Calculated properties

ZrNF [F-43m], uniaxial [001] strain of +0.5% by HSE06@PBE -> calculated band gap E_g 4.88 eV